Calculated properties

* adsorbate-free α-Al2O3(0001), band of the symmetric Mo-F stretch of F bonded to Mo (mixed with the Al-O stretch of O bonded to three Al and Mo; one mode per cell) at the reacting site after the step MoF6 → MoF5* + F*, computational cell 1.4 nm² in area: DFT-PBEsol (remark: such values missed their lab check in r2SCAN+rVV10; the product may have lower forms; less sure, as it couples to atoms that were held) harmonic wavenumber 693 cm-1
* a-Ga-Zn-O (cation ratio Ga:Zn = 1:5), Zn atom (bonded to 3 O; to 4 O without the defect; 2.02 Å from the defect) at an O vacancy (charge 0; the missing O was bonded to 4 Zn; nearest metals Zn at 1.6 Å, Zn at 1.7 Å, Zn at 1.7 Å, Zn at 2.0 Å and Zn at 3.1 Å): DFT-r2SCAN (remark: not checked against measurements; a learned potential made the glass; with the core hole its sign may differ) initial-state Zn 1s binding-energy shift (relative to its element's mean in the defect-free film) 0.58 eV, initial-state Zn 1s binding-energy shift (relative to the same atom without the defect) 0.86 eV
* aqueous [Ba(HO2)(H2O)8]⁺, capped square antiprismatic, singlet, ligand bound by 1 OH, protonated at coordinated O; ligand, in any protonation state: peroxide: B3LYP-D4/C-PCM with no outer waters bond length from Ba to the ligand's OH 2.907 Å, shortest bond length from Ba to water 2.818 Å, longest bond length from Ba to water 2.899 Å
* MoP (molybdenum phosphide) (P-6m2, #187), chromium diffusing by the vacancy mechanism, substitutional on the Mo site, paired with V_Mo: PBEsol on r2SCAN geometries (remark: the same calculation in r2SCAN missed its lab check) activation energy of diffusion at a fixed vacancy concentration 4.08 eV
* bilayer of GaSe-type GaInS2 (S-In-Ga-S from the bottom) on PtSe2 midway between AbC AccA and AbC BaaB stacking, anion positions in capital letters, lowest plane first, strained to remove the lattice mismatch: optB86b-vdW (remark: not checked against measurements) electrostatic potential step (vacuum above minus below) 369.6 mV
* the reaction Al(C2H5)2(dmap)* → Al(C2H5)2* + dmap* on Al/Cu-terminated η2-CuAl(001) (axes b < c < a), dmap: 1-dimethylamino-2-propoxide: RPBE//rev-vdW-DF2 (remark: this method puts whole depositions too far uphill) reaction energy (each species adsorbed separately) 0.14 eV
* gas-phase dissociative electron attachment e⁻ + SbMe2(OiPr) → SbMe2 + OiPr⁻: CCSD(T)//ωB97X-D3(BJ) (remark: not checked against measurements) thermochemical threshold energy at 0 K 1.32 eV
* gas-phase reaction InMe2(OiPr) + H2O → InMe(OH)(OiPr) + CH4: ωB97M-V//PBE0-D3(BJ) (remark: not checked against measurements) Gibbs energy of reaction at 700 K and 1 bar -37 kJ/mol
* F_i at the θ-CuAl2 (112)[1-10] STGB, segregant areal density 1.21 nm^-2: LAK + Landauer transport (remark: the same calculation in r2SCAN missed its lab check on pure metals' clean boundaries; may include another fault beside the boundary; a lower structure may exist; may not be converged) specific resistance added to the clean boundary's 0.126 fΩ m², specific resistance 0.738 fΩ m², mean electron reflection probability 41.8 %, Landauer conductance per area 0.5668 ×10¹⁵ S/m²
* amorphous InGaZnO4 with 6.9 OH per nm², band of the antisymmetric W-F stretch of F bonded to W (the higher in wavenumber of 2 such; one mode per cell) at the reacting site before the step O-WF5* + H2O → O-WF4(OH)* + HF (earlier: WF6 binds at O-H and loses F as HF), 1.2 nm² cell: DFT-PBEsol (remark: one small patch, and a learned potential made the glass) mean length of the stretching bonds 1.912 Å
* amorphous SiO2 between TiN(001) electrodes with 1.7 more O per nm², Si atom (bonded to 3 O at 1.66 to 1.74 Å and 1 Ti at 2.78 Å; 1.2 Å from the defect's centre; 2.6 Å into the amorphous SiO2 from the electrode's outer plane) at an O vacancy (1.9 Å into the amorphous SiO2 from the electrode's outer plane) in a stack: LAK ΔSCF on r2SCAN geometries (remark: atoms' shifts narrowly missed their lab check; one small model of the interface; the shift's zero is unsure by a few tenths of an eV; the frozen core made Si's shifts 12% too large in test molecules) core-level Si 2p binding-energy shift (relative to the mean line 3 to 5.5 Å from the metal in the amorphous SiO2 without the defect) -2.24 eV
* monoclinic zirconium dioxide, silicon–silicon complex (Si_Zr–Si_Zr), charge -1, spin 1/2, about C1 symmetry, nucleus: O with 4 Zr at 2.14 to 2.29 Å, 3.91 Å from the atom with the most spin: r2SCAN on HSE06 geometries (remark: this charge is never the stable one) quadrupole coupling eQVzz/h of ¹⁷O -0.98 MHz, net spin on the atom (in its Voronoi cell) 0.040 electrons
* W thermal ALD on W(110) with W(CO)6 as the precursor and H2O2 as the co-reactant, doses: 10 Pa for 2 s then 100 Pa for 10 s, with 5 s purges: a mean-field microkinetic model on RPBE//rev-vdW-DF2 (worse than guessing on published processes) (remark: this model missed its lab check; the model has no sink for the precursor's carbon, so any that stays limits growth; saturation is unsure, as dense layers rebuild the surface; no growth of W, with solid W17O47 favoured; that may be false, as this functional puts deposition too far uphill) net W growth per cycle (200 °C) 0.00 atoms/nm², net W growth per cycle (300 °C) 0.00 atoms/nm²
* Ta diffusion along the Σ5 (210)[001] symmetric tilt grain boundary in fcc Rh: DFT-r2SCAN (remark: this method missed its lab check) migration barrier of the pair of substitutional Ta and a vacancy on Rh sites (along [001]) 1.22 eV, migration barrier of the pair of substitutional Ta and a vacancy on Rh sites (along [1-20]) 1.46 eV, migration barrier of the Ta interstitial or interstitialcy (along [001]) 1.25 eV, migration barrier of the Ta interstitial or interstitialcy (along [1-20]) 1.63 eV
* pristine Ge(100) in the p(2×2) buckled-dimer reconstruction after an uptake of 12.5 F atoms nm⁻², recoil ejection of GeF from the surface, 5.754 eV outward normal kick, whole GeF moiety, anchored by 2 Ge-Ge and 2 Ge-F back-bonds, Ge 1.73 Å below the highest atom, 1.28 nm² cell, 0 K, 1 trajectory: r2SCAN molecular dynamics rise of the GeF (at 15.71 fs) 0.53 Å, rise of the GeF (at 33.33 fs) 1.03 Å, rise of the GeF (at 52.95 fs) 1.52 Å, rise of the GeF (at 75.83 fs) 2.06 Å, rise of the GeF (at 98.71 fs) 2.56 Å, rise of the GeF (at 121.6 fs) 3.02 Å
* AlN(10-10) with 1 ML of OH on Al and 1 ML of H on N (1 ML = one per top-layer atom of that element), Si atom (bonded to 4 Cl, and to 2 O of the surface) of intact adsorbed SiCl4, surface coverage 1.08 nm⁻²: r2SCAN on r2SCAN+rVV10 geometries (remark: the surface is metastable, as it has a lower form; at best metastable, as a reacted form is lower) Bader charge of Si (ground state) 2.96 e, Bader charge of Si (with the core hole, counting its charge) 2.33 e, adsorbate's gain of Bader electrons with the core hole (which overstates the charge transfer) 0.34